Computed values

SnNi2Mg6 (space group Immm, #71)
functional: r²SCAN
V/N: 19.1 Å^3/atom

Na3Li(O2)2 (space group P-6m2)
functional: r²SCAN
V/N: 11.3 Å^3/atom

V2Cs3Br9 (space group P63/mmc, #194)
functional: r2SCAN+U+rVV10
V/N: 32.6 Å^3/atom

IrAlCaO5 (space group C2/c, #15)
functional: r²SCAN
V/N: 12.0 Å^3/atom